bare Ru(0001), reaction HfCp2Cl2 → Hf(C5H5)2Cl* + Cl* (HfCp2Cl2 = dichlorobis(cyclopentadienyl)hafnium) at a full inhibitor layer of bis(dimethylamino)dimethylsilane (bound by SiMe2(NMe2)2 → SiC6H17N2* + ½ H2; 1.9 per nm²), 1.57 nm² cell, gas at 10 Pa
functional: transition-state theory on rev-vdW-DF2//r2SCAN+rVV10
remark: not checked against measurements; a product has no bond to the surface, and might desorb; an unconfirmed saddle; its electronic state is in doubt; the inhibitors move aside, over an unknown barrier; the product can fall back, so it assumes a further step that takes 1 s; with estimated vibrations
log10(net TOF / s⁻¹) at 150 °C, without competing reactions: -19.9
log10(net TOF / s⁻¹) at 250 °C, without competing reactions: -18.9
log10(net TOF / s⁻¹) at 350 °C, without competing reactions: -18.2

a-SiO2 with a surface OH coverage of 4.1 per nm², reaction O-H* + Ru(tmm)(CO)3 → O-Ru(CO)3(tmm·H)* (Ru(tmm)(CO)3 = tricarbonyl(trimethylenemethane)ruthenium) at a full inhibitor layer of (3-aminopropyl)triethoxysilane (bound by APTES + H* → SiC7H18NO2* + C2H6O; 1.4 per nm²), less one molecule per cell,, 1.45 nm² supercell, gas pressure 10 Pa
functional: transition-state theory on HSE06-D3(BJ)//r2SCAN+rVV10
remark: not checked against measurements; from a constrained structure, not a true saddle; one patch of a glass that a learned potential made; the product can fall back, so it assumes a further step that takes 1 s; the slab has a lower form; with estimated vibrations
log10(net TOF / s⁻¹) at 150 °C, without competing reactions: -10.1
log10(net TOF / s⁻¹) at 250 °C, without competing reactions: -8.6
log10(net TOF / s⁻¹) at 350 °C, without competing reactions: -8.8

bare (111) face of copper, reaction [C4H9N]H* + RuO4 → [C4H9N]ORuO2(OH)* at a full inhibitor layer of butylamine (bound by BuNH2 → C4H10N* + ½ H2; 6.1 per nm²), 1.48 nm² supercell, gas pressure 10 Pa
functional: transition-state theory on optB88-vdW//r2SCAN+rVV10
remark: not checked against measurements; an unconfirmed saddle; the adsorbed precursor is ionized, so this holds only at about one per cell; with estimated vibrations
log10(net TOF / s⁻¹) at 150 °C, without competing reactions: -4.8
log10(net TOF / s⁻¹) at 250 °C, without competing reactions: -3.8
log10(net TOF / s⁻¹) at 350 °C, without competing reactions: -4.5

bare (110) face of tungsten, reaction Si2Cl6 → Si2Cl5* + Cl*, 1.13 nm² supercell, gas pressure 10 Pa
functional: transition-state theory on optB88-vdW//r2SCAN+rVV10
remark: r2SCAN+rVV10 missed its lab check on sticking probabilities; a lower, reacted state exists; with estimated vibrations
log10(net TOF / s⁻¹) at 150 °C, without competing reactions: 3.9
log10(net TOF / s⁻¹) at 250 °C, without competing reactions: 3.2
log10(net TOF / s⁻¹) at 350 °C, without competing reactions: 2.6
log10(net TOF / s⁻¹) at 450 °C, without competing reactions: 2.2

amorphous Si3N4 with 4.3 NH2 and 4.3 NH per nm², reaction N-H* + Ru(EtCp)2 → N-Ru(EtCp)* + EtCpH (Ru(EtCp)2 = bis(ethylcyclopentadienyl)ruthenium) at a full inhibitor layer of trichloro(propyl)silane (bound by Si(nPr)Cl3 + H* → SiC3H7Cl2* + HCl; 2.6 per nm²), 1.16 nm² cell, gas at 10 Pa
functional: transition-state theory on rev-vdW-DF2//r2SCAN+rVV10
remark: not checked against measurements; a higher saddle may lie on the way; its edge-sharing tetrahedra may be unusually reactive; one patch of a glass that a learned potential made; the slab has a lower form; with estimated vibrations
log10(net TOF / s⁻¹) at 150 °C, without competing reactions: -40.6
log10(net TOF / s⁻¹) at 250 °C, without competing reactions: -33.1
log10(net TOF / s⁻¹) at 350 °C, without competing reactions: -28.0

a-HfO2 with a surface OH coverage of 6.7 per nm², reaction [C4H9S]* + Hf(NMe2)4 → NMe2* + [C4H9S]Hf(NMe2)3 (Hf(NMe2)4 = tetrakis(dimethylamido)hafnium) at a full inhibitor layer of butanethiol (bound by BuSH + OH* → C4H9S* + H2O; 3.3 per nm²), less one molecule per cell,, 1.19 nm² supercell, gas pressure 10 Pa
functional: transition-state theory on r2SCAN+rVV10
remark: not checked against measurements; from a constrained structure, not a true saddle; in the adsorbed product the ligand only bridges to the surface; one patch of a glass that a learned potential made; other bonds change too; the products lie above the transition state; the top may be a constrained point on the way into the layer; with estimated vibrations
log10(net TOF / s⁻¹) at 150 °C, without competing reactions: -1.4
log10(net TOF / s⁻¹) at 250 °C, without competing reactions: -1.0
log10(net TOF / s⁻¹) at 350 °C, without competing reactions: -1.2

a-Al2O3 with a surface OH coverage of 7.2 per nm², reaction O-H* + Ru(EtCp)2 → O-Ru(EtCp)* + EtCpH (Ru(EtCp)2 = bis(ethylcyclopentadienyl)ruthenium) at a full inhibitor layer of acetylacetone (enol) (bound by Hacac + OH* → C5H7O2* + H2O; 3.6 per nm²), 1.11 nm² supercell, gas pressure 10 Pa
functional: transition-state theory on rev-vdW-DF2//r2SCAN+rVV10
remark: not checked against measurements; crowded by its periodic images; from a constrained structure, not a true saddle; one patch of a glass that a learned potential made; the final products' energy is unknown; the slab has a lower form; with estimated vibrations
log10(net TOF / s⁻¹) at 150 °C, without competing reactions: -51.0
log10(net TOF / s⁻¹) at 250 °C, without competing reactions: -41.8
log10(net TOF / s⁻¹) at 350 °C, without competing reactions: -35.4

bare (110) face of molybdenum, reaction BuCHCH2 → C6H11* + H* (by C-H scission; BuCHCH2 = 1-hexene), 1.12 nm² supercell, gas pressure 10 Pa
functional: transition-state theory on r2SCAN+rVV10
remark: this method missed its lab check on sticking probabilities
log10(net TOF / s⁻¹) at 150 °C, without competing reactions: 4.4
log10(net TOF / s⁻¹) at 250 °C, without competing reactions: 4.4
log10(net TOF / s⁻¹) at 350 °C, without competing reactions: 4.4
log10(net TOF / s⁻¹) at 450 °C, without competing reactions: 4.3

Cu native-oxide surrogate, Cu2O(100) with 5.6 bridging OH per square nanometer, reaction Ru(EtCp)(NC4H4) → C11H12NRu* + H* (by C-H scission; Ru(EtCp)(NC4H4) = (ethylcyclopentadienyl)(pyrrolyl)ruthenium), 1.43 nm² supercell, gas pressure 10 Pa
functional: transition-state theory on rev-vdW-DF2//r2SCAN+rVV10
remark: this method missed its lab check on sticking probabilities; a by-product's leaving isn't counted; the product can fall back, so it assumes a further step that takes 1 s; with estimated vibrations
log10(net TOF / s⁻¹) at 150 °C, without competing reactions: -10.7
log10(net TOF / s⁻¹) at 250 °C, without competing reactions: -11.4
log10(net TOF / s⁻¹) at 350 °C, without competing reactions: -11.9
log10(net TOF / s⁻¹) at 450 °C, without competing reactions: -12.3

clean TiN(100), reaction MoCl5 → MoCl4* + Cl* at a full inhibitor layer of acetic acid (bound by AcOH → C2H3O2* + ½ H2; 5.6 per nm²), 1.78 nm² supercell, gas pressure 10 Pa
functional: transition-state theory on rev-vdW-DF2//r2SCAN+rVV10
remark: not checked against measurements; a product has no bond to the surface, and might desorb; each molecule is taken to wait as the bound ion; from a constrained structure, not a true saddle; its electronic state is in doubt; the adsorbed precursor is ionized, so this holds only at about one per cell; the product can fall back, so it assumes a further step that takes 1 s; with estimated vibrations
log10(net TOF / s⁻¹) at 250 °C, without competing reactions: -21.1
log10(net TOF / s⁻¹) at 400 °C, without competing reactions: -19.5
log10(net TOF / s⁻¹) at 550 °C, without competing reactions: -18.6